Relaxed structures from a DFT study of the reaction O-H* + SiF4 → O-SiF3* + HF (first ligand exchange) on α-cristobalite SiO2(101) with 4.9 single silanols per nm²

They can include metastable forms, forms that only their symmetry keeps from distorting, and reference structures, such as a clean host or a free molecule. Many lattices were held, and may come from another functional. Learned potentials proposed many of the starting structures, and made any amorphous part.

A slab (3 F, 15 H, 64 O and 33 Si atoms), relaxed in r2SCAN+rVV10 with the first 40 atoms held:
115
Lattice="12.8567 0 0 -2.0524 12.6918 0 0 0 25" pbc="T T F"
H 7.08 2.814 6
H 3.353 5.987 6
H -0.375 9.16 6
H 8.755 12.333 6
H 1.73 0.184 6.474
H 10.859 3.357 6.474
H 7.132 6.53 6.474
H 3.405 9.703 6.474
O 5.86 1.102 7.332
O 2.133 4.275 7.332
O 11.262 7.448 7.332
O 7.535 10.621 7.332
Si 6.589 2.542 7.355
Si 2.862 5.715 7.355
Si -0.866 8.888 7.355
Si 8.264 12.061 7.355
Si 2.254 0.295 7.843
O 9.267 0.518 7.774
Si 11.383 3.467 7.843
O 5.539 3.691 7.774
Si 7.656 6.64 7.843
O 1.812 6.864 7.774
Si 3.929 9.813 7.843
O 10.941 10.037 7.774
O 0 2.816 7.898
O 9.129 5.989 7.898
O 5.402 9.162 7.898
O 1.675 12.335 7.898
Si 5.232 0.017 8.345
O 2.383 1.84 8.29
Si 1.505 3.19 8.345
O 11.512 5.013 8.29
Si 10.634 6.363 8.345
O 7.785 8.186 8.29
Si 6.907 9.536 8.345
O 4.058 11.358 8.29
O 7.806 2.577 8.414
O 4.078 5.75 8.414
O 0.351 8.923 8.414
O 9.481 12.096 8.414
Si 9.109 1.722 8.85
O 10.41 2.677 8.864
Si 5.379 4.892 8.852
O 6.68 5.85 8.864
Si 1.65 8.064 8.853
O 2.953 9.022 8.868
Si 10.777 11.237 8.851
O -0.772 12.188 8.868
O 5.24 0.639 9.835
O 1.541 3.835 9.822
O 10.677 7.018 9.815
O 6.899 10.174 9.832
O 5.199 4.299 10.344
O 1.453 7.481 10.347
O 10.539 10.662 10.34
O 8.941 1.154 10.353
O 0.144 2.125 11.231
O 9.205 5.347 11.195
Si 9.997 6.759 11.249
Si 4.595 0.42 11.295
Si 0.883 3.567 11.265
O 5.461 8.538 11.297
Si 6.269 9.939 11.299
O 1.758 11.696 11.317
O 3.588 1.633 11.636
O -0.167 4.749 11.597
O 8.977 7.961 11.584
O 5.275 11.16 11.677
Si 9.451 1.392 11.873
Si 5.692 4.529 11.872
Si 1.936 7.663 11.884
Si 11.063 10.832 11.862
O -0.325 10.179 12
O 10.912 0.761 12.126
O 7.165 3.913 12.118
O 3.409 7.049 12.104
O 9.57 2.958 12.244
O 5.812 6.098 12.218
Si 8.706 4.318 12.35
O 2.042 9.226 12.287
O -1.642 12.389 12.267
O 5.782 0.462 12.398
Si 12.469 1.096 12.374
O 2.04 3.618 12.395
O 11.153 6.757 12.381
Si 4.944 7.452 12.394
O 7.456 9.953 12.395
Si 1.193 10.596 12.362
Si -0.392 5.879 12.739
O 8.391 0.638 12.834
Si 3.367 2.773 12.772
O 4.648 3.757 12.837
O 0.886 6.867 12.827
Si 8.758 9.065 12.753
O 10.04 10.051 12.843
Si 5.074 12.337 12.758
O -0.152 1.785 13.832
O 8.928 5.027 13.803
O 1.35 11.284 13.828
O 5.096 8.051 13.89
H 0.752 1.737 14.178
O 3.014 2.107 14.211
H 9.831 4.979 14.151
O -0.757 5.163 14.156
H 5.993 8.182 14.224
O 8.424 8.322 14.16
O 4.867 11.698 14.239
H -0.38 4.29 14.322
H 8.701 7.402 14.253
H 3.632 1.479 14.602
H 1.345 10.704 14.596
F 5.143 0.392 15.581
Si 4.054 11.831 15.595
F 3.172 10.563 15.88
F 5.024 12.006 16.809

A slab (3 F, 15 H, 64 O and 33 Si atoms), relaxed in r2SCAN+rVV10 with the first 40 atoms held:
115
Lattice="12.8567 0 0 -2.0524 12.6918 0 0 0 25" pbc="T T F"
H 7.08 2.814 6
H 3.353 5.987 6
H -0.375 9.16 6
H 8.755 12.333 6
H 1.73 0.184 6.474
H 10.859 3.357 6.474
H 7.132 6.53 6.474
H 3.405 9.703 6.474
O 5.86 1.102 7.332
O 2.133 4.275 7.332
O 11.262 7.448 7.332
O 7.535 10.621 7.332
Si 6.589 2.542 7.355
Si 2.862 5.715 7.355
Si -0.866 8.888 7.355
Si 8.264 12.061 7.355
Si 2.254 0.295 7.843
O 9.267 0.518 7.774
Si 11.383 3.467 7.843
O 5.539 3.691 7.774
Si 7.656 6.64 7.843
O 1.812 6.864 7.774
Si 3.929 9.813 7.843
O 10.941 10.037 7.774
O 0 2.816 7.898
O 9.129 5.989 7.898
O 5.402 9.162 7.898
O 1.675 12.335 7.898
Si 5.232 0.017 8.345
O 2.383 1.84 8.29
Si 1.505 3.19 8.345
O 11.512 5.013 8.29
Si 10.634 6.363 8.345
O 7.785 8.186 8.29
Si 6.907 9.536 8.345
O 4.058 11.358 8.29
O 7.806 2.577 8.414
O 4.078 5.75 8.414
O 0.351 8.923 8.414
O 9.481 12.096 8.414
Si 1.646 8.064 8.848
Si 10.778 11.239 8.848
Si 9.107 1.72 8.855
O 10.409 2.675 8.864
Si 5.379 4.894 8.854
O 6.681 5.849 8.866
O 2.953 9.017 8.87
O -0.771 12.189 8.867
O 5.246 0.631 9.841
O 1.549 3.831 9.822
O 10.667 7.013 9.819
O 6.945 10.148 9.837
O 1.404 7.477 10.333
O 10.552 10.667 10.338
O 8.928 1.153 10.357
O 5.189 4.339 10.361
O 0.142 2.104 11.207
O 9.244 5.311 11.212
Si 4.636 0.381 11.313
Si 0.889 3.54 11.26
Si 10.012 6.738 11.263
O 5.487 8.506 11.279
Si 6.31 9.904 11.298
O 1.81 11.645 11.311
O -0.16 4.717 11.605
O 8.982 7.924 11.623
O 5.305 11.124 11.627
O 3.607 1.573 11.678
Si 9.431 1.353 11.886
Si 5.685 4.53 11.892
Si 1.924 7.622 11.856
Si 11.075 10.838 11.858
O 3.401 6.989 11.991
O -0.31 10.183 11.993
O 10.908 0.737 12.1
O 7.162 3.922 12.103
O 9.545 2.916 12.28
O 5.779 6.086 12.33
O 2.055 9.178 12.286
Si 1.215 10.551 12.337
O -1.623 12.393 12.274
O 5.811 0.403 12.42
Si 12.458 1.087 12.357
O 2.047 3.567 12.389
Si 8.708 4.294 12.362
O 11.186 6.742 12.376
Si 4.908 7.447 12.353
O 7.468 9.892 12.423
Si -0.38 5.846 12.747
O 8.396 0.57 12.844
Si 3.376 2.738 12.785
O 4.653 3.727 12.844
O 0.912 6.821 12.832
Si 8.8 9.04 12.792
O 10.052 10.067 12.831
Si 5.09 12.241 12.783
O -0.184 1.8 13.81
O 8.89 5.012 13.815
O 5.012 8.216 13.787
O 1.332 11.177 13.83
H 0.704 1.732 14.188
O 3.02 2.116 14.243
H 9.788 5.014 14.177
O -0.737 5.128 14.163
O 8.661 8.341 14.24
O 4.823 11.535 14.215
H -0.424 4.224 14.29
H 8.528 7.386 14.259
H 5.103 10.619 14.323
H 4.777 7.743 14.59
H 3.689 1.617 14.726
Si 1.778 11.278 15.346
F 4.466 0.004 15.618
F 2.784 10.152 15.765
F 0.53 11.168 16.286

A slab (3 F, 15 H, 64 O and 33 Si atoms), relaxed in r2SCAN+rVV10 with the first 40 atoms held:
115
Lattice="12.8567 0 0 -2.0524 12.6918 0 0 0 25" pbc="T T F"
H 7.08 2.814 6
H 3.353 5.987 6
H -0.375 9.16 6
H 8.755 12.333 6
H 1.73 0.184 6.474
H 10.859 3.357 6.474
H 7.132 6.53 6.474
H 3.405 9.703 6.474
O 5.86 1.102 7.332
O 2.133 4.275 7.332
O 11.262 7.448 7.332
O 7.535 10.621 7.332
Si 6.589 2.542 7.355
Si 2.862 5.715 7.355
Si -0.866 8.888 7.355
Si 8.264 12.061 7.355
Si 2.254 0.294 7.843
O 9.266 0.518 7.774
Si 11.383 3.467 7.843
O 5.539 3.691 7.774
Si 7.656 6.64 7.843
O 1.812 6.864 7.774
Si 3.929 9.813 7.843
O 10.942 10.037 7.774
O 0 2.816 7.898
O 9.129 5.989 7.898
O 5.402 9.162 7.898
O 1.675 12.335 7.898
Si 5.232 0.017 8.345
O 2.383 1.84 8.29
Si 1.505 3.19 8.345
O 11.512 5.013 8.29
Si 10.634 6.363 8.345
O 7.785 8.186 8.29
Si 6.907 9.536 8.345
O 4.058 11.358 8.29
O 7.806 2.577 8.414
O 4.078 5.75 8.414
O 0.351 8.923 8.414
O 9.48 12.096 8.414
Si 9.109 1.721 8.85
O 10.41 2.677 8.865
Si 5.379 4.892 8.852
O 6.68 5.85 8.865
Si 1.65 8.065 8.853
O 2.953 9.022 8.868
Si 10.777 11.237 8.85
O -0.772 12.189 8.869
O 5.243 0.641 9.834
O 1.54 3.834 9.823
O 10.676 7.019 9.815
O 6.9 10.176 9.831
O 5.201 4.298 10.344
O 1.454 7.483 10.348
O 10.543 10.657 10.338
O 8.943 1.146 10.351
O 0.143 2.13 11.24
O 9.21 5.349 11.2
Si 4.6 0.422 11.295
Si 0.886 3.569 11.27
Si 10.001 6.761 11.251
O 5.476 8.535 11.3
Si 6.276 9.94 11.3
O 1.766 11.697 11.318
O 3.592 1.633 11.637
O -0.159 4.755 11.606
O 8.982 7.963 11.591
O 5.276 11.155 11.683
Si 9.458 1.385 11.87
Si 5.699 4.525 11.871
Si 1.945 7.665 11.882
Si 11.074 10.83 11.857
O -0.314 10.177 11.996
O 10.917 0.752 12.124
O 7.171 3.907 12.115
O 3.418 7.047 12.096
O 9.578 2.952 12.231
O 5.82 6.094 12.22
Si 8.713 4.311 12.348
O 2.056 9.227 12.286
O -1.63 12.388 12.255
O 5.79 0.466 12.395
Si 12.473 1.09 12.376
O 2.045 3.617 12.398
O 11.16 6.763 12.38
Si 4.953 7.448 12.393
O 7.467 9.962 12.392
Si 1.204 10.595 12.362
Si -0.385 5.89 12.742
O 8.398 0.635 12.834
Si 3.372 2.773 12.774
O 4.655 3.755 12.838
O 0.897 6.874 12.83
Si 8.767 9.072 12.754
O 10.053 10.052 12.843
Si 5.079 12.338 12.76
O -0.149 1.761 13.841
O 8.935 5.007 13.807
O 1.358 11.28 13.83
O 5.095 8.044 13.891
H 0.755 1.712 14.186
O 3.022 2.108 14.214
H 9.839 4.96 14.153
O -0.756 5.189 14.165
H 5.989 8.18 14.23
O 8.426 8.341 14.165
O 4.866 11.705 14.244
H 8.726 7.431 14.28
H -0.33 4.351 14.378
H 3.649 1.491 14.61
H 1.362 10.699 14.597
F 5.159 0.432 15.574
Si 4.066 11.869 15.603
F 3.18 10.611 15.919
F 5.047 12.064 16.806

A slab (3 F, 15 H, 64 O and 33 Si atoms), relaxed in r2SCAN+rVV10 with the first 40 atoms held:
115
Lattice="12.8567 0 0 -2.0524 12.6918 0 0 0 25" pbc="T T F"
H 7.08 2.814 6
H 3.353 5.987 6
H -0.375 9.16 6
H 8.755 12.333 6
H 1.73 0.184 6.474
H 10.859 3.357 6.474
H 7.132 6.53 6.474
H 3.405 9.703 6.474
O 5.86 1.102 7.332
O 2.133 4.275 7.332
O 11.262 7.448 7.332
O 7.535 10.621 7.332
Si 6.589 2.542 7.355
Si 2.862 5.715 7.355
Si -0.866 8.888 7.355
Si 8.264 12.061 7.355
Si 2.254 0.294 7.843
O 9.266 0.518 7.774
Si 11.383 3.467 7.843
O 5.539 3.691 7.774
Si 7.656 6.64 7.843
O 1.812 6.864 7.774
Si 3.929 9.813 7.843
O 10.942 10.037 7.774
O 0 2.816 7.898
O 9.129 5.989 7.898
O 5.402 9.162 7.898
O 1.675 12.335 7.898
Si 5.232 0.017 8.345
O 2.383 1.84 8.29
Si 1.505 3.19 8.345
O 11.512 5.013 8.29
Si 10.634 6.363 8.345
O 7.785 8.186 8.29
Si 6.907 9.536 8.345
O 4.058 11.358 8.29
O 7.806 2.577 8.414
O 4.078 5.75 8.414
O 0.351 8.923 8.414
O 9.48 12.096 8.414
Si 9.109 1.721 8.849
Si 1.647 8.065 8.849
Si 10.778 11.239 8.846
O 10.409 2.678 8.865
Si 5.378 4.892 8.854
O 6.68 5.849 8.866
O 2.953 9.018 8.87
O -0.771 12.189 8.868
O 5.26 0.635 9.837
O 1.561 3.841 9.818
O 10.656 7.012 9.822
O 6.911 10.148 9.842
O 8.949 1.133 10.345
O 5.19 4.311 10.35
O 1.411 7.489 10.34
O 10.555 10.661 10.335
O 0.184 2.104 11.202
O 9.239 5.337 11.244
Si 4.649 0.38 11.305
Si 0.918 3.546 11.263
Si 10.022 6.753 11.282
O 5.503 8.499 11.336
Si 6.319 9.897 11.323
O 1.863 11.629 11.319
O -0.139 4.712 11.617
O 3.61 1.558 11.669
O 9.012 7.95 11.659
O 5.311 11.111 11.702
Si -1.737 10.833 11.839
Si 9.494 1.365 11.854
Si 5.713 4.492 11.875
Si 1.946 7.617 11.859
O -0.271 10.159 11.948
O 3.422 6.983 11.976
O 10.959 0.729 12.078
O 7.186 3.863 12.058
O 9.606 2.929 12.219
O -1.567 12.388 12.244
Si 12.51 1.077 12.345
O 5.824 6.052 12.28
O 2.086 9.168 12.32
Si 1.241 10.549 12.348
O 5.842 0.436 12.401
O 2.08 3.576 12.388
Si 8.718 4.275 12.357
O 11.212 6.744 12.376
Si 4.933 7.393 12.38
O 7.506 9.922 12.412
O 8.455 0.601 12.83
Si 3.396 2.722 12.781
O 4.686 3.693 12.837
Si -0.359 5.846 12.755
O 0.936 6.819 12.836
Si 8.837 9.085 12.81
O 10.11 10.081 12.843
Si 5.135 12.311 12.762
O -0.136 1.77 13.806
O 8.84 4.908 13.843
O 1.363 11.25 13.814
O 5.072 7.927 13.907
H 0.762 1.727 14.165
O 3.033 2.075 14.228
O -0.71 5.142 14.177
H 9.729 5.061 14.191
H 4.447 8.575 14.243
O 4.941 11.682 14.25
H -0.406 4.236 14.31
O 8.726 8.456 14.291
H 8.04 7.802 14.455
H 3.62 1.407 14.599
H 1.095 10.735 14.58
Si 4.093 11.616 15.583
F 5.058 0.061 15.671
F 3.367 10.218 15.683
F 5.009 11.75 16.843
